RPBE on r2SCAN geometries gives K diffusion by exchange with a vacancy in ScAl in Pm$\bar{3}$m (Sc-substitutional, in a pair with V_Sc, rich limits at Δμ$_i$ = 0 or zero vacancy formation energy, whichever is reached first, without other compounds) (remark: the same calculation in r2SCAN missed its lab check; the whole cell distorts, so it may depend on the cell's size; may not be converged with the cell's size; an upper bound; diffusion in real samples may be far faster) a diffusion activation energy at the equilibrium vacancy concentration under Sc-rich conditions of 2.53 eV and a diffusion activation energy at the equilibrium vacancy concentration under Al-rich conditions of 1.67 eV.

rev-vdW-DF2 predicts that the band of the Si-O stretch of OH bonded to Si (mixed with the motion of the slab's own bonds; bend of OH bonded to Si; 5 modes per cell) at the reacting site before the step O-Hf(C5H5)(OH)2* + H2O → O-Hf(OH)3* + CpH (earlier: HfCp(NMe2)3 binds at O-H and loses NMe2 as HNMe2, then H2O replaces the grafted group's NMe2 with OH, releasing HNMe2 (twice)) on α-cristobalite SiO$_2$(101) with a single-silanol density of 4.9 nm⁻² (lateral cell size 1.6 nm²) has a mean bond length ⟨r⟩ of the stretching bonds of 1.639 Å.

r2SCAN+rVV10 gives the reaction Ge-O + HCl → Ge-Cl + H-O of one molecule with one Ge-O bond in amorphous phase of GeO$_2$ (state: pre-reaction complex, site: one bond selected for low TS energy, length: 1.75 Å, attacked Ge neighbours: 4 O, leaving O neighbours: 2 Ge, bond angle at leaving O: 119°) (remark: a learned potential made the glass) a Bader charge on the attacked Ge atom of 2.51 e, a QTAIM charge of the leaving O atom of -1.23 e, a net Bader charge on the reacting molecule's Cl of -0.36 e and a Bader effective charge of the H atom that undergoes transfer of 0.35 e.

PBEsol on HSE06 geometries gives Ca on Al's site next to interstitial Cu in α-Al2O3 in R-3c (charge -1, spin 1/2, about C3 symmetry, nucleus: Cu with 6 O at 2.10 to 2.24 Å and 1 Al at 2.14 Å, part of the defect, 2.14 Å from the atom with the most spin) (remark: this charge is never the stable one) an integrated spin magnetization in the atom's Voronoi volume of 0.193 electrons.

r2SCAN ΔSCF on r2SCAN+rVV10 geometries gives an N atom (bonded to H and 2 C, and to Ir of the surface; donating an H bond to O) of intact adsorbed HNEt2 on Ir(111) with a quarter monolayer of O adsorbed at fcc hollows in a (2×2) pattern (coverage = 0.98/nm2) (remark: its lab check passed, but had no case like this) a N 1s BE (vs. E$_F$, one-point calibration to experiment) of 399.29 eV.

HISS predicts that defect complex of an oxygen vacancy and an added nitrogen atom near the a-HfO$_2$/a-InGa$_3$Zn$_2$O$_8$ heterointerface (d$_{int}$ = 1.0 Å (in a-HfO$_2$, from interface #1)) (remark: one site in one model; the defect moves or rebonds away from this site; includes a wider rearrangement of the stack; the same calculation in HSE06 missed its lab check) has a +5/+4 CTL referenced to the VBM of amorphous InGa$_3$Zn$_2$O$_8$ of 2.50 eV and a +4/-1 CTL referenced to the VBM of amorphous InGa$_3$Zn$_2$O$_8$ of 3.09 eV.

r2SCAN gives bcc Mo symmetric tilt Σ9 (114)/[1$\bar{1}$0] GB with Br solute (Mo substitutional site, 1.3 Å off the boundary plane, 1 solute/0.84 nm²) (remark: this method missed its lab check) an E$_{seg}$ relative to a substitutional site in bulk Mo (negative if bound) of -1.49 eV.

DD-r2SCAN + one-dimensional multiphonon theory with HSE06 coupling gives Cd on Zr's site in monoclinic ZrO2 in P21/c (net spin 1 μB at charge +1 and 0 μB at charge 0) (remark: the same atoms are lower as another defect; the carrier changes its orbital on the way; the host also self-traps holes; from an extrapolated curve; near or past the s-wave limit, so it only shows fast capture; such values missed their lab check badly, and real capture can be far faster) a hole-capture cross section of the 0 charge state at room temperature, direct multiphonon process of 5.1e-14 cm².

r2SCAN-D4/SMD//B3LYP-D4 predicts that Si–Si bond oxidation in SiH$_2$(SiH$_3$)-SiH$_3$ (Si cluster model) by aqueous HO$_2$⁻ (6 extra explicit H2O, [etchant] = 1 M, multistep oxidation pathway) (remark: this method missed its lab check) has a ΔG of the reactant complex vs. separated reactants (25 °C) of 32.7 kJ/mol, a Gibbs free energy of the first transition state (Si-O bond formation) relative to the separated reactants at 25 °C of 34.9 kJ/mol, a Gibbs energy change on forming the intermediate (bond not yet broken) from the isolated reactants at 25 °C of 23.5 kJ/mol, a free energy of the second transition state (formation of the Si-O bond with cleavage of the Si-Si and O-O bonds) with respect to the isolated reactants at 25 °C of 23.5 kJ/mol and a Gibbs free energy of the product complex relative to the separated reactants at 25 °C of -482.3 kJ/mol.

HSE06 predicts that As on Ga's site in Ga3AlP4 in P-43m (an ordered alloy) has an As–P nearest-neighbour bond length for charge +2 of 2.34 Å, an arsenic displacement from the lattice site in the +2 charge state of 0.01 Å, an As–P nearest-neighbour bond length for charge 0 of 2.49 Å and an arsenic displacement from the lattice site in the 0 charge state of 0.01 Å.

r2SCAN+rVV10 predicts that a Cl atom (in ClMoO2; bonded to Mo) of the adsorbed product of the step N-H* + MoO2Cl2 → N-MoO2Cl* + HCl on aminated monoclinic HfO2(001), with 3.8 bridging NH2 and 3.8 bridging OH per nm² (coverage 0.95 per nm²) (remark: the surface is metastable, as it has a lower form; the product may have lower forms) has an interatomic distance between bonded Cl and Mo atoms of 2.31 Å and a Δz above the uppermost heavy atom of the adsorbate-free surface of 2.3 Å.

r2SCAN predicts that C on B's site next to a vacancy of N in h-BN in P63/mmc (at the measured lattice, charge 0) (remark: the vacancy's electrons may be shared out unevenly) has a net atomic charge from Bader analysis for one N atom 1.8 Å from the center of the defect of -1.92 e, a net atomic charge from Bader analysis for one N atom 1.9 Å from the center of the defect of -1.93 e, a q$_{Bader}$(B) averaged over 2 atoms 1.9 Å from the defect center of 1.48 e, a q$_{Bader}$(N) averaged over 2 atoms 2.5 Å from the defect center of -2.19 e, a q$_{Bader}$(B) averaged over 2 atoms 2.5 Å from the defect center of 2.21 e and a net atomic charge from Bader analysis for one B atom 3.1 Å from the center of the defect of 2.21 e.